Task: estimate the r2SCAN+U+rVV10 result for PdMn₂Cl₈ (No. 12).
Answer: hole effective mass along the b axis 17 m₀ and m* of holes at 2° from the normal to (001) 19 m₀

Q: What does DFT-r2SCAN give for 121Sb Mössbauer spectroscopy of PdCeSb (No. 194)?
A: The Sb Mössbauer shift δ (w.r.t. InSb) is 2.00 mm/s, the Sb quadrupole coupling constant is 4.28 mm/s, the principal component of the electric field gradient at the antimony site is -9.75 ×10²¹ V/m² and the η of the EFG at Sb is 0.00.

Q: What does r2SCAN+U give for NiSrSi₂O₆ (No. 15)?
A: The spacing between the uppermost valence band and the next one of like spin is 0.03 eV.

Task: estimate the DFT-r2SCAN result for In₃Pd₅ (No. 55).
Answer: Pd 4d PDOS at EF (states/eV/Pd atom) 0.31, In 5s PDOS at EF (states/eV/In atom) 0.053 and In 5p PDOS at EF (states/eV/In atom) 0.40

Q: What does r2SCAN+rVV10 give for UInHgCl₆ (No. 163)?
A: The maximum integrated spin magnetization within an atomic sphere is 1.15 μB.

Q: What does DFT-HSE06 give for Pu₂AsON (No. 156)?
A: The calculated band-gap energy is 0.00 eV.

Task: estimate the DFT-r2SCAN result for InTiSbO6 (P-31c).
Answer: hole effective mass in the ab plane 8.5 m₀ and hole effective mass along c 2.8 m₀

Task: estimate the DFT-r2SCAN result for W₂CuNdO₈ (No. 2).
Answer: me* (12° from [011]) 1.0 m₀, me* (8° from [011̄]) 1.4 m₀ and effective mass of conduction electrons along a direction inclined 8° to the reciprocal lattice vector a* 5.7 m₀

Q: What does r2SCAN shifted to the HSE06 gap give for Pd₂CaF₈ (No. 12)?
A: The calculated absorption onset energy minus bandgap is 0.03 eV, the direct absorption onset at α = 10 μm⁻¹ is 3.26 eV, the direct optical absorption coefficient α at λ = 589 nm is 0.00 per μm and the ideal PCE at 0.5 μm absorber thickness (direct transitions only) is 2.5 %.

Q: What does r2SCAN+U shifted to the HSE06 gap give for Co₃(SeO₃)₃·H₂O (No. 2)?
A: The n (λ = 589 nm, E at 33° to c) is 1.84, the refractive index n at 57° from [010] (λ = 589 nm) is 1.88 and the refractive index n at 23° from [100] (λ = 589 nm) is 1.91.

Q: What does DFT-r2SCAN give for V4GePN2 (P-6m2)?
A: The bulk modulus B is 157 GPa.

Q: What does DFT-HSE06 give for quadruple perovskite CeCu3Fe4O12 (Im-3)?
A: The calculated band-gap energy is 0.00 eV.

Task: estimate the DFT-r2SCAN result for Au₂Na₆O (No. 225).
Answer: Au 5d PDOS at EF (states/eV/Au atom) 0.014 and O 2p PDOS at EF (states/eV/O atom) 0.10

Task: estimate the DFT-r2SCAN result for Sn₄Cu₄Hf₃ (No. 121).
Answer: interband transition threshold 0.61 eV, αs (opaque sample) 48 %, visible transmittance T_vis at a film thickness of 10 nm 24 %, hyperbolic window width 0.00 eV and mean imaginary part of the interband dielectric function from 800 to 2500 nm 16

Task: estimate the r2SCAN+U result for MnCsP₄O₁₂ (No. 4).
Answer: K/μ 1.51, speed of sound (longitudinal) 4.56 km/s, transverse wave speed cT 2.70 km/s, Debye-averaged speed of sound 3.00 km/s, θD 366 K and minimum lattice contribution to the thermal conductivity 0.94 W/(m K)

Q: What does r2SCAN+U give for Mo₂CuBa₂F₁₄ (No. 15)?
A: The Cu atomic magnetic moment μ(Cu) is -0.73 μB and the Mo atomic magnetic moment μ(Mo) is 1.05 μB.

Q: What does DFT-r2SCAN give for TlZnRuF6 (Imma)?
A: The CBM effective mass is 49.00 m₀.

Q: What does r2SCAN+U give for Na2Sr3NpO6 (C2/m)?
A: The Np atomic magnetic moment μ(Np) is 2.65 μB.

Task: estimate the r2SCAN+rVV10 result for ScTlI₄ (No. 12).
Answer: density-of-states mass md* for holes 0.81 m₀, effective valence band density of states (300 K) 1.8e+19 per cm³ and splitting of the top two valence bands 0.39 eV

Q: What does DFT-r2SCAN give for GaAuY₂ (No. 38)?
A: The spectral position of the reflectivity minimum is 660 nm and the dip reflectance is 53 %.

Q: What does DFT-r2SCAN give for CuMnSb₂ (No. 164)?
A: The antimony 5p occupation number per atom is 3.7 and the occupied Sb 5p band center relative to the Fermi level is -3.32 eV.

Q: What does DFT-r2SCAN give for SnCa₅S₆ (No. 12)?
A: The me* along [101] is 0.44 m₀, the me* along b is 0.45 m₀ and the me* along [101̄] is 0.51 m₀.

Task: estimate the DFT-r2SCAN result for PtNiFe (No. 38) (remark: metallic, and in good metals electrons carry most of the heat).
Answer: K/μ 2.70, speed of sound (longitudinal) 4.87 km/s, transverse wave speed cT 2.43 km/s, Debye-averaged speed of sound 2.72 km/s, θD 346 K and minimum lattice contribution to the thermal conductivity 0.99 W/(m K)

Task: estimate the DFT-r2SCAN result for Al₇Ni₂Y₃ (No. 166).
Answer: perceptual lightness L* 78, CIELAB a* (+ red, − green) 0.00, CIELAB b* (+ yellow, − blue) -1 and CIE 1976 a,b chroma 1

Q: What does DFT-r2SCAN give for Pt9In2Al (P4/mmm)?
A: The plasma frequency is 4.36 eV, the Fermi velocity vF (rms) is 3.99 ×10⁵ m/s, the ρ0λ product is 11.5 ×10⁻¹⁶ Ω m², the minimum plasma frequency is 3.73 eV, the ωp,max is 4.64 eV and the resistivity–mean free path product along the best axis is 10.1 ×10⁻¹⁶ Ω m².

Task: estimate the r2SCAN+U+rVV10 result for TiK₂RbCl₆ (No. 1).
Answer: enthalpy of formation -2.10 eV/atom

Task: estimate the DFT-r2SCAN result for CaMg2Ni2 (I4/mmm).
Answer: unsigned quadrupole coupling constant (QCC) of Mg 0.383 MHz, highest-frequency Mg NQR line 0.115 MHz, principal component of the electric field gradient at the nickel site 2.44 ×10²¹ V/m², η of the EFG at Ni 0.00, unsigned quadrupole coupling constant (QCC) of Ni 9.55 MHz and highest-frequency Ni NQR line 4.78 MHz

Q: What does DFT-r2SCAN give for Ir₄CaB₄ (No. 137)?
A: The iridium 5d occupation number per atom is 7.9, the occupied Ir 5d band center relative to the Fermi level is -3.98 eV, the boron 2p occupation number per atom is 2.6 and the occupied B 2p band center relative to the Fermi level is -5.38 eV.

Task: estimate the DFT-r2SCAN result for Sn₅Al₂Ca₄ (No. 10).
Answer: dNN(Al–Al) 2.48 Å, dNN(Al–Sn) 2.66 Å, dNN(Sn–Sn) 2.87 Å and dNN(Ca–Sn) 3.32 Å

Q: What does r2SCAN+U give for Pu₃Rb₄O₁₀ (No. 14)?
A: The dNN(Pu–O) is 1.90 Å and the dNN(Rb–O) is 2.92 Å.

Task: estimate the DFT-r2SCAN result for Ca3Pd2Pt (P4/mmm).
Answer: plasma frequency 3.96 eV, Fermi velocity vF (rms) 6.88 ×10⁵ m/s, ρ0λ product 23.4 ×10⁻¹⁶ Ω m², minimum plasma frequency 3.66 eV, ωp,max 4.51 eV and resistivity–mean free path product along the best axis 20.4 ×10⁻¹⁶ Ω m²

Q: What does DFT-r2SCAN give for GaPt₂Si (No. 59)?
A: The reflectivity for light of wavelength 450 nm is 52 %, the reflectivity for light of wavelength 550 nm is 56 %, the reflectivity for light of wavelength 633 nm is 53 % and the reflectivity for light of wavelength 650 nm is 52 %.